crystal	space group	functional	result
Ca3Pd4Ge4	Immm	DFT-r2SCAN	electrons per atom (filled shells, Pd 4d) 9.4; band centre from the Fermi level (filled shells, Pd 4d) -3.49 eV; electrons per atom (filled shells, Ge 4s) 1.5; band centre from the Fermi level (filled shells, Ge 4s) -8.82 eV; electrons per atom (filled shells, Ge 4p) 3.2; band centre from the Fermi level (filled shells, Ge 4p) -2.88 eV
EuCO2Cl	C2/m	DFT-r2SCAN	electrons per atom (filled shells, O 2p) 4.6; band centre from the valence band top (filled shells, O 2p) -6.28 eV; electrons per atom (filled shells, Cl 3p) 5.4; band centre from the valence band top (filled shells, Cl 3p) -4.95 eV
MnIr5Al6	Cmmm	DFT-r2SCAN	electrons per atom (filled shells, Mn 3d) 6.1; band centre from the Fermi level (filled shells, Mn 3d) -1.79 eV; electrons per atom (filled shells, Ir 5d) 8.2; band centre from the Fermi level (filled shells, Ir 5d) -3.86 eV; electrons per atom (filled shells, Al 3p) 2.2; band centre from the Fermi level (filled shells, Al 3p) -5.16 eV
Mg3Au12In	P4/mmm	DFT-r2SCAN	electrons per atom (filled shells, Au 5d) 9.8; band centre from the Fermi level (filled shells, Au 5d) -4.82 eV; electrons per atom (filled shells, In 5s) 1.4; band centre from the Fermi level (filled shells, In 5s) -6.11 eV; electrons per atom (filled shells, In 5p) 2.5; band centre from the Fermi level (filled shells, In 5p) -4.20 eV
Hf5Ge4	P63/mcm	DFT-r2SCAN	electrons per atom (filled shells, Hf 5d) 3.1; band centre from the Fermi level (filled shells, Hf 5d) -2.28 eV; electrons per atom (filled shells, Ge 4s) 1.3; band centre from the Fermi level (filled shells, Ge 4s) -9.06 eV; electrons per atom (filled shells, Ge 4p) 3.0; band centre from the Fermi level (filled shells, Ge 4p) -3.12 eV
CsRbMnF5	Pmmm	r²SCAN+U	electrons per atom (filled shells, F 2p) 5.7; band centre from the valence band top (filled shells, F 2p) -3.41 eV
Cu6Au	R-3m	DFT-r2SCAN	electrons per atom (filled shells, Cu 3d) 9.8; band centre from the Fermi level (filled shells, Cu 3d) -2.83 eV; electrons per atom (filled shells, Au 5d) 9.7; band centre from the Fermi level (filled shells, Au 5d) -5.21 eV
Sr2Sc2Bi2As	I4/mmm	r²SCAN+rVV10	electrons per atom (filled shells, As 4s) 1.6; band centre from the Fermi level (filled shells, As 4s) -11.88 eV; electrons per atom (filled shells, As 4p) 4.3; band centre from the Fermi level (filled shells, As 4p) -3.86 eV
Na2AgCeBr6	C2	r²SCAN+U	electrons per atom (filled shells, Ag 4d) 9.9; band centre from the valence band top (filled shells, Ag 4d) -2.43 eV; electrons per atom (filled shells, Ce 5d) 1.6; electrons per atom (filled shells, Ce 4f) 1.2; band centre from the valence band top (filled shells, Ce 4f) -0.12 eV; electrons per atom (filled shells, Br 4p) 5.5
La2Co3RuP4	P-4m2	DFT-r2SCAN	electrons per atom (filled shells, La 5d) 2.4; electrons per atom (filled shells, La 4f) 0.2; band centre from the Fermi level (filled shells, La 4f) -2.15 eV; electrons per atom (filled shells, Co 3d) 8.0; band centre from the Fermi level (filled shells, Co 3d) -1.81 eV; electrons per atom (filled shells, Ru 4d) 7.4
Cu2NiO3	Pmmn	r²SCAN+U	electrons per atom (filled shells, Cu 3d) 9.3; band centre from the valence band top (filled shells, Cu 3d) -2.26 eV; electrons per atom (filled shells, Ni 3d) 8.2; band centre from the valence band top (filled shells, Ni 3d) -3.22 eV; electrons per atom (filled shells, O 2p) 5.2; band centre from the valence band top (filled shells, O 2p) -3.95 eV
Ca2PtCu	P2_1/m	DFT-r2SCAN	electrons per atom (filled shells, Pt 5d) 9.5; band centre from the Fermi level (filled shells, Pt 5d) -3.06 eV; electrons per atom (filled shells, Cu 3d) 9.9; band centre from the Fermi level (filled shells, Cu 3d) -2.83 eV
Sr2Rh2Cd	Immm	DFT-r2SCAN	electrons per atom (filled shells, Rh 4d) 8.9; band centre from the Fermi level (filled shells, Rh 4d) -1.57 eV; electrons per atom (filled shells, Cd 4d) 10; band centre from the Fermi level (filled shells, Cd 4d) -8.74 eV
Mg8Ga3Ge2	Cmmm	DFT-r2SCAN	electrons per atom (filled shells, Ga 4s) 1.6; band centre from the Fermi level (filled shells, Ga 4s) -6.07 eV; electrons per atom (filled shells, Ga 4p) 3.2; band centre from the Fermi level (filled shells, Ga 4p) -2.49 eV; electrons per atom (filled shells, Ge 4s) 1.7; band centre from the Fermi level (filled shells, Ge 4s) -8.68 eV
C14H10Cl2Fe2O4Si	C2/c	r²SCAN+rVV10	electrons per atom (filled shells, C 2p) 2.7; band centre from the valence band top (filled shells, C 2p) -5.03 eV; electrons per atom (filled shells, O 2p) 4.4; band centre from the valence band top (filled shells, O 2p) -5.91 eV; electrons per atom (filled shells, Cl 3p) 5.4; band centre from the valence band top (filled shells, Cl 3p) -2.54 eV
La4SiTe2S	P2/m	r²SCAN+rVV10	electrons per atom (filled shells, Te 5s) 1.6; band centre from the Fermi level (filled shells, Te 5s) -11.81 eV; electrons per atom (filled shells, Te 5p) 4.4; band centre from the Fermi level (filled shells, Te 5p) -3.52 eV; electrons per atom (filled shells, S 3p) 4.6; band centre from the Fermi level (filled shells, S 3p) -4.44 eV
NaMg3(HPO4)2(PO4)	C2/c	DFT-r2SCAN	electrons per atom (filled shells, H 1s) 0.4; band centre from the valence band top (filled shells, H 1s) -7.50 eV; electrons per atom (filled shells, P 3p) 1.1; band centre from the valence band top (filled shells, P 3p) -4.98 eV; electrons per atom (filled shells, O 2p) 5.2; band centre from the valence band top (filled shells, O 2p) -2.71 eV
Sn4SeS3	Pm	r²SCAN+rVV10	electrons per atom (filled shells, Sn 5s) 1.8; band centre from the valence band top (filled shells, Sn 5s) -5.88 eV; electrons per atom (filled shells, Sn 5p) 1.8; electrons per atom (filled shells, Se 4p) 4.5; band centre from the valence band top (filled shells, Se 4p) -3.06 eV; electrons per atom (filled shells, S 3p) 4.6
Ba6PdPtAg2	P21/c	DFT-r2SCAN	electrons per atom (filled shells, Ba 5p) 6.0; band centre from the Fermi level (filled shells, Ba 5p) -14.28 eV; electrons per atom (filled shells, Pd 4d) 9.7; band centre from the Fermi level (filled shells, Pd 4d) -2.87 eV; electrons per atom (filled shells, Pt 5d) 9.5; band centre from the Fermi level (filled shells, Pt 5d) -3.05 eV
La3Ir7Ga2	R-3m	DFT-r2SCAN	electrons per atom (filled shells, La 5d) 2.2; band centre from the Fermi level (filled shells, La 5d) -3.04 eV; electrons per atom (filled shells, La 4f) 0.2; band centre from the Fermi level (filled shells, La 4f) -2.07 eV; electrons per atom (filled shells, Ir 5d) 7.9; band centre from the Fermi level (filled shells, Ir 5d) -2.86 eV
matlockite-type PrOCl	-	DFT-r2SCAN	electrons per atom (filled shells, Pr 5d) 1.2; band centre from the valence band top (filled shells, Pr 5d) -1.92 eV; electrons per atom (filled shells, O 2p) 4.8; band centre from the valence band top (filled shells, O 2p) -1.08 eV; electrons per atom (filled shells, Cl 3p) 5.5; band centre from the valence band top (filled shells, Cl 3p) -1.98 eV
PtSnBi3	C2/m	r²SCAN+rVV10	electrons per atom (filled shells, Bi 6s) 1.9; band centre from the Fermi level (filled shells, Bi 6s) -10.90 eV; electrons per atom (filled shells, Bi 6p) 3.1; band centre from the Fermi level (filled shells, Bi 6p) -2.93 eV
Rb3Ag2ZnF9	P-3m1	DFT-r2SCAN	electrons per atom (filled shells, Rb 4p) 6.0; band centre from the valence band top (filled shells, Rb 4p) -8.96 eV; electrons per atom (filled shells, Ag 4d) 9.4; band centre from the valence band top (filled shells, Ag 4d) -2.81 eV; electrons per atom (filled shells, Zn 3d) 9.9; band centre from the valence band top (filled shells, Zn 3d) -4.30 eV
Ca8InGa2	Immm	DFT-r2SCAN	electrons per atom (filled shells, Ga 4p) 3.8; band centre from the Fermi level (filled shells, Ga 4p) -1.22 eV
La6GeSe4	Cmcm	r²SCAN+rVV10	electrons per atom (filled shells, La 5d) 2.1; band centre from the Fermi level (filled shells, La 5d) -2.58 eV; electrons per atom (filled shells, La 4f) 0.2; band centre from the Fermi level (filled shells, La 4f) -2.10 eV; electrons per atom (filled shells, Ge 4s) 1.4; band centre from the Fermi level (filled shells, Ge 4s) -7.85 eV
EuC2O2N2	R3c	DFT-r2SCAN	electrons per atom (filled shells, Eu 5d) 0.8; band centre from the valence band top (filled shells, Eu 5d) -6.53 eV; electrons per atom (filled shells, Eu 4f) 6.9; band centre from the valence band top (filled shells, Eu 4f) -0.12 eV; electrons per atom (filled shells, C 2p) 1.3; band centre from the valence band top (filled shells, C 2p) -8.78 eV
La2PdAg3Sn4	P-4m2	DFT-r2SCAN	electrons per atom (filled shells, Ag 4d) 9.7; band centre from the Fermi level (filled shells, Ag 4d) -5.45 eV; electrons per atom (filled shells, Sn 5s) 1.5; band centre from the Fermi level (filled shells, Sn 5s) -7.53 eV; electrons per atom (filled shells, Sn 5p) 2.9; band centre from the Fermi level (filled shells, Sn 5p) -2.77 eV
EuPd2Al3	P6/mmm	DFT-r2SCAN	electrons per atom (filled shells, Eu 5d) 1.7; band centre from the Fermi level (filled shells, Eu 5d) -3.07 eV; electrons per atom (filled shells, Eu 4f) 6.8; band centre from the Fermi level (filled shells, Eu 4f) -0.25 eV; electrons per atom (filled shells, Pd 4d) 9.3; band centre from the Fermi level (filled shells, Pd 4d) -3.85 eV
ScMgCu10	Pmmm	DFT-r2SCAN	electrons per atom (filled shells, Sc 3d) 1.8; band centre from the Fermi level (filled shells, Sc 3d) -2.45 eV; electrons per atom (filled shells, Cu 3d) 9.8; band centre from the Fermi level (filled shells, Cu 3d) -3.22 eV
AgCuIn2Te2Se2	C2	r²SCAN+rVV10	electrons per atom (filled shells, Ag 4d) 9.9; band centre from the valence band top (filled shells, Ag 4d) -3.84 eV; electrons per atom (filled shells, Cu 3d) 9.8; band centre from the valence band top (filled shells, Cu 3d) -1.88 eV; electrons per atom (filled shells, In 5s) 1.1; band centre from the valence band top (filled shells, In 5s) -6.36 eV
Cu4Au11Zn9	Cmmm	DFT-r2SCAN	electrons per atom (filled shells, Cu 3d) 9.8; band centre from the Fermi level (filled shells, Cu 3d) -2.63 eV; electrons per atom (filled shells, Au 5d) 9.8; band centre from the Fermi level (filled shells, Au 5d) -5.08 eV; electrons per atom (filled shells, Zn 3d) 10; band centre from the Fermi level (filled shells, Zn 3d) -7.85 eV
Tl4PaNp3O12	R-3	r²SCAN+U	electrons per atom (filled shells, Pa 5f) 1.5; band centre from the valence band top (filled shells, Pa 5f) -2.47 eV; electrons per atom (filled shells, Np 6d) 1.6; band centre from the valence band top (filled shells, Np 6d) -4.20 eV; electrons per atom (filled shells, Np 5f) 3.6; band centre from the valence band top (filled shells, Np 5f) -1.64 eV